{"compound": "monoclinic HfO2", "space_group": "P21/c", "system": "S on O's site, on the O site with 3 Hf neighbours at a mean 2.08 Å, net spin 0 μB at charge +4 and 1 μB at charge +3, in a metastable form at charge +3", "method": "HISS", "remark": "it has rearranged away from the named sites; the same atoms are lower as another defect; a lower electronic state was found; one charge is never the lowest (negative U); such values missed their lab check", "vertical emission energy if radiative (electron capture at charge +4) [eV]": 1.89}
{"compound": "β-gallium oxide", "space_group": "C2/m, monoclinic", "system": "Mn_Ga, Ga sublattice position coordinated by 6 O atoms, mean separation 2.00 Å, total spin magnetization 4 μB (charge state 0), 5 μB (charge state -1)", "method": "r²SCAN", "remark": "the host also self-traps holes; such energies were too low in their lab check", "vertical emission energy if radiative (hole capture at charge -1) [eV]": 1.64}
{"compound": "InGaZnO4 (IGZO)", "space_group": "P2/m, monoclinic", "system": "(V_Zn–H_i) defect complex, ordered cations, spin moment of 1 μB in the +2 charge state and 0 μB in the +1 charge state", "method": "DD-r2SCAN", "remark": "such values missed their lab check", "vertical emission energy if radiative (electron capture at charge +2) [eV]": 1.82, "vertical photoionization energy (hole release from charge +2) [eV]": 2.27}
{"compound": "diamond-cubic Ge", "space_group": "Fd-3m", "system": "vacancy of Ge next to interstitial H, net spin 0 μB at charge -1 and 1 μB at charge -2", "method": "HISS", "remark": "the spin is unsure; such values missed their lab check", "vertical emission energy if radiative (electron capture at charge -1) [eV]": 0.42, "vertical photoionization energy (electron release from charge -2) [eV]": 0.61, "vertical emission energy if radiative (hole capture at charge -2) [eV]": 0.45, "vertical photoionization energy (hole release from charge -1) [eV]": 0.64}
{"compound": "alpha-quartz silica", "system": "(V_O–V_Si) defect complex, spin-polarized, total moment 0 μB at charge state 0 and 1 μB at charge state -1, not the lowest-energy structure but a metastable one at charge state -1", "method": "DD-r2SCAN", "remark": "a lower electronic state was found; such values missed their lab check", "vertical emission energy if radiative (electron capture at charge 0) [eV]": 0.26, "vertical photoionization energy (electron release from charge -1) [eV]": 9.78, "vertical emission energy if radiative (hole capture at charge -1) [eV]": 0.80, "vertical photoionization energy (hole release from charge 0) [eV]": 10.33}
{"compound": "corundum (alumina)", "system": "Sb_Al, total magnetization (μB): 1 for q = +1, 0 for q = 0", "method": "HISS", "remark": "one charge is never the lowest (negative U); such values missed their lab check", "vertical emission energy if radiative (electron capture at charge +1) [eV]": 2.96, "vertical photoionization energy (electron release from charge 0) [eV]": 6.24, "vertical emission energy if radiative (hole capture at charge 0) [eV]": 3.20, "vertical photoionization energy (hole release from charge +1) [eV]": 6.48}
{"compound": "monoclinic ZrO2", "space_group": "P21/c", "system": "Re on Zr's site, net spin 1 μB at charge +2 and 2 μB at charge +1", "method": "r²SCAN", "remark": "such energies were too low in their lab check", "vertical emission energy if radiative (electron capture at charge +2) [eV]": 1.79, "vertical photoionization energy (electron release from charge +1) [eV]": 3.54}
{"compound": "diamond cubic silicon", "system": "(Se_Si–V_Si) defect complex, total magnetization (μB): 1 for q = +1, 2 for q = 0", "method": "HISS", "remark": "the spin is unsure; such values missed their lab check", "vertical emission energy if radiative (electron capture at charge +1) [eV]": 0.39, "vertical photoionization energy (electron release from charge 0) [eV]": 0.87, "vertical emission energy if radiative (hole capture at charge 0) [eV]": 0.55, "vertical photoionization energy (hole release from charge +1) [eV]": 1.03}
{"compound": "beta-silicon nitride", "space_group": "P63/m, hexagonal", "system": "Os_Si, total magnetization (μB): 1 for q = -5, 0 for q = -6", "method": "DD-r2SCAN", "remark": "an unsure charge correction; such values missed their lab check", "vertical emission energy if radiative (electron capture at charge -5) [eV]": 0.25, "vertical photoionization energy (electron release from charge -6) [eV]": 1.58, "vertical emission energy if radiative (hole capture at charge -6) [eV]": 5.37, "vertical photoionization energy (hole release from charge -5) [eV]": 6.70}
{"compound": "wurtzite aluminum nitride", "space_group": "P63mc, hexagonal", "system": "Ge_N, total magnetization (μB): 0 for q = +5, 1 for q = +4", "method": "HISS", "remark": "one charge is never the lowest (negative U); an unsure charge correction; such values missed their lab check", "vertical emission energy if radiative (electron capture at charge +5) [eV]": 3.01, "vertical photoionization energy (hole release from charge +5) [eV]": 3.61}
{"compound": "α-gallium nitride", "system": "(Sn_Ga–V_Ga) defect complex, total magnetization (μB): 2 for q = 0, 1 for q = -1", "method": "HISS", "remark": "such values missed their lab check", "vertical emission energy if radiative (electron capture at charge 0) [eV]": 1.34, "vertical photoionization energy (electron release from charge -1) [eV]": 2.79, "vertical emission energy if radiative (hole capture at charge -1) [eV]": 1.27, "vertical photoionization energy (hole release from charge 0) [eV]": 2.72}
{"compound": "C (carbon)", "space_group": "Fd-3m, cubic", "system": "Ga_C, total magnetization (μB): 1 for q = 0, 0 for q = -1", "method": "HISS", "remark": "such values missed their lab check", "vertical emission energy if radiative (electron capture at charge 0) [eV]": 4.51, "vertical photoionization energy (electron release from charge -1) [eV]": 5.08, "vertical emission energy if radiative (hole capture at charge -1) [eV]": 0.93, "vertical photoionization energy (hole release from charge 0) [eV]": 1.51}
{"compound": "4H-silicon carbide", "system": "B_C, at the k site of C, total magnetic moment 2 μ_B for q = +1 and 1 μ_B for q = 0", "method": "r²SCAN", "remark": "one charge would lose its carrier to a band; such energies were too low in their lab check", "vertical emission energy if radiative (electron capture at charge +1) [eV]": 2.47, "vertical photoionization energy (hole release from charge +1) [eV]": 0.14}
{"compound": "zinc-blende SiGe", "space_group": "F-43m", "system": "S on Si's site, an ordered alloy, net spin 1 μB at charge +1 and 0 μB at charge 0", "method": "DD-r2SCAN", "remark": "such values missed their lab check", "vertical emission energy if radiative (electron capture at charge +1) [eV]": 0.34, "vertical photoionization energy (electron release from charge 0) [eV]": 0.39, "vertical emission energy if radiative (hole capture at charge 0) [eV]": 0.70, "vertical photoionization energy (hole release from charge +1) [eV]": 0.76}